DFT results

Compound & Symmetry & Case & Method & Mean nearest-neighbour (NN) spacing [Å] & Film thickness (nucleus to nucleus) [Å] & Closest atom–atom distance [Å] \\
\hline
orthorhombic La$_2$AgCu(110) & Pmc2$_1$, #26 & film thickness 11.0 Å & r2SCAN & 2.930 & 10.23 & 2.664 \\